First-principles data

gas-phase dissociation SiCl2(py) → SiCl2 + pyridine, py: pyridine by PBE0-D3(BJ)//ωB97X-D3(BJ) (remark: not checked against measurements) → bond cleavage energy at 0 K 1.10 eV
the gas-phase dissociation CFI → CI + F by ωB97M-V//ωB97X-D3(BJ) (remark: not checked against measurements) → bond cleavage energy at 0 K 5.04 eV
the gas-phase dissociation GaMe2(SH) → GaMe2 + SH by PBE0-D3(BJ)//ωB97X-D3(BJ) (remark: not checked against measurements) → bond cleavage energy at 0 K 3.77 eV
gas-phase dissociation SiF(OMe) → SiF + OCH3 by ωB97M-V//ωB97X-D3(BJ) (remark: not checked against measurements) → bond cleavage energy at 0 K 4.99 eV
SiF + SH dissociation channel of the isolated SiF(SH) molecule by ωB97M-V//ωB97X-D3(BJ) (remark: not checked against measurements) → bond cleavage energy at 0 K 3.81 eV
gas-phase dissociation SnH3(SiMe3) → SnH3 + SiMe3 by PBE0-D3(BJ)//ωB97X-D3(BJ) (remark: not checked against measurements) → bond cleavage energy at 0 K 2.88 eV
the gas-phase dissociation MgF2 → MgF + F by CCSD(T)//ωB97X-D3(BJ) (remark: not checked against measurements) → bond cleavage energy at 0 K 6.05 eV
Nb(SH)<sub>4</sub> + SH dissociation channel of the isolated Nb(SH)<sub>5</sub> molecule by PBE0-D3(BJ)//ωB97X-D3(BJ) (remark: not checked against measurements) → bond cleavage energy at 0 K 1.99 eV
the gas-phase dissociation AlMe(NH2)2 → Al(NH2)2 + CH3 by B2GP-PLYP-D3(BJ)//ωB97X-D3(BJ) (remark: not checked against measurements) → bond cleavage energy at 0 K 3.56 eV
gas-phase AlCl(NH3) fragmenting into Al(NH3) and atomic chlorine by ωB97M-V//ωB97X-D3(BJ) (remark: not checked against measurements; a structure keeps a stray imaginary mode) → bond cleavage energy at 0 K 5.27 eV
gas-phase dissociation WOF4(OMe2) → WOF4 + Me2O by PBE0-D3(BJ)//ωB97X-D3(BJ) (remark: not checked against measurements) → bond cleavage energy at 0 K 0.82 eV
gas-phase dissociation GeMe2(NH2) → GeMe2 + NH2 by PBE0-D3(BJ)//ωB97X-D3(BJ) (remark: not checked against measurements; a structure keeps a stray imaginary mode) → bond cleavage energy at 0 K 2.57 eV
gas-phase dissociation SnCl(OMe) → Sn(OMe) + Cl by r2SCAN-D4//ωB97X-D3(BJ) (remark: not checked against measurements) → bond cleavage energy at 0 K 4.21 eV
gas-phase dissociation ZnMe(dmp) → Zn(dmp) + CH3, dmp: 3-dimethylaminopropyl by r2SCAN-D4//ωB97X-D3(BJ) (remark: not checked against measurements) → bond cleavage energy at 0 K 2.95 eV
reaction InClI<sub>2</sub>(g) → InClI(g) + I(g) by CCSD(T)//ωB97X-D3(BJ) (remark: not checked against measurements) → bond cleavage energy at 0 K 2.56 eV
the gas-phase dissociation MoO2(OMe)2 → MoO(OMe)2 + O by B2GP-PLYP-D3(BJ)//ωB97X-D3(BJ) (remark: not checked against measurements; a ground state's spin is unsure) → bond cleavage energy at 0 K 6.80 eV
the gas-phase dissociation RuH2F → RuHF + H by ωB97M-V//ωB97X-D3(BJ) (remark: not checked against measurements; a species has a lower, rearranged form; a ground state's spin is unsure) → bond cleavage energy at 0 K 2.45 eV
reaction WF<sub>3</sub>Cl<sub>3</sub>(g) → WF<sub>2</sub>Cl<sub>3</sub>(g) + F(g) by CCSD(T)//ωB97X-D3(BJ) (remark: not checked against measurements; some of this molecule's thresholds have a large triples correction) → bond cleavage energy at 0 K 4.06 eV
gas-phase dissociation ZnMe2 → ZnMe + CH3 by B2GP-PLYP-D3(BJ)//ωB97X-D3(BJ) (remark: not checked against measurements) → bond cleavage energy at 0 K 3.08 eV
gas-phase dissociation ZnMeBr → ZnBr + CH3 by B2GP-PLYP-D3(BJ)//ωB97X-D3(BJ) (remark: not checked against measurements) → bond cleavage energy at 0 K 3.06 eV
reaction ZrFCl(g) → ZrF(g) + Cl(g) by r2SCAN-D4//ωB97X-D3(BJ) (remark: not checked against measurements; a ground state's spin is unsure) → bond cleavage energy at 0 K 5.35 eV
the gas-phase dissociation CuCl2 → CuCl + Cl by ωB97M-V//ωB97X-D3(BJ) (remark: not checked against measurements; the double hybrid and the other functionals disagree) → bond cleavage energy at 0 K 2.53 eV
gas-phase dissociation AlMe(OMe) → AlMe + OCH3 by B2GP-PLYP-D3(BJ)//ωB97X-D3(BJ) (remark: not checked against measurements) → bond cleavage energy at 0 K 3.43 eV
reaction BH(NH<sub>3</sub>)(g) → B(NH<sub>3</sub>)(g) + H(g) by B2GP-PLYP-D3(BJ)//ωB97X-D3(BJ) (remark: not checked against measurements; a ground state's spin is unsure) → bond cleavage energy at 0 K 3.54 eV